According to r2SCAN, ScHfTaO6 (space group P-31c, no. 163) (-2.25% biaxial (0001) strain at constant perpendicular cell length) has a ΔE vs. the undeformed cell of 22.33 meV per atom and an average in-plane stress (tensile positive) of -13.31 GPa.
At the r2SCAN level, TiWNi2Si2 (space group P2_1/m, no. 11) (at a pressure of 7.5 GPa) shows a density of states within about 0.4 eV of the Fermi energy of 0.574 states/eV per atom.
At the optB86b-vdW level, ZrHf2Zn3 (space group P4/mmm, no. 123) shows a computed bandgap energy of 0.00 eV.
According to HLE17, Bi2WO6 (space group C2/m, no. 12) (-3% biaxial strain parallel to (100)) has a computed bandgap energy of 1.98 eV.